W3MoN4 (P-6m2); PET-OMAD-S (machine-learned potential); bulk modulus 354 GPa
Sr₂Mg₂HfScPt₄ (C222); PBEsol; cell volume per atom 22 Å³ per atom
TaRhCu₄ (F4̄3m); r²SCAN; cell volume per atom 13 Å³ per atom
Sr₂TlInBr₂Cl₄ (P1); LDA; calculated E_g 3.4 eV